CuAl (P-6m2, No. 187) / DFT-PBE / calculated E_g: 0.00 eV [lab value: CuAl (body-centered orthorhombic): band gap = 0 eV (metallic, no gap)]